Simulation summary

Ag$_{2}$CoSnS$_{4}$ (No. 82), -0.5% (001) biaxial strain | HSEsol | largest atomic spin magnetic moment: 2.504 μB
SrMnIn3 (Pm-3m), +2% uniaxial strain along [001], other dimensions held | DFT-PBEsol | largest atomic spin magnetic moment: 2.399 μB | E$_{strain}$: 4.170 meV/atom | tension-positive uniaxial stress: 2.629 GPa
Rb$_{2}$NiBr$_{5}$ (No. 107) | DFT-PBEsol | largest atomic spin magnetic moment: 0.636 μB
BaCu$_{3}$O$_{4}$ (No. 65), +2.25% uniaxial deformation along [001], cell otherwise fixed | DFT-HSE06 (remark: doubtful) | largest atomic spin magnetic moment: 0.647 μB
Rb2PuO2Cl4 (C2/m), +2.4% biaxial strain in the (001) plane | r²SCANh | largest atomic spin magnetic moment: 1.659 μB
Ti2Re2S3Te5 (P3m1) | DFT-HSE06 (remark: doubtful) | largest atomic spin magnetic moment: 0.917 μB
C$_{10}$H$_{24}$N$_{2}$NiO$_{6}$ (No. 5), at 3 GPa | r²SCAN+rVV10 | largest atomic spin magnetic moment: 1.676 μB
TlCrO$_{2}$Cl$_{2}$ (No. 25), spins antiparallel between neighbouring (001) planes | DFT-HSE06 | largest atomic spin magnetic moment: 2.671 μB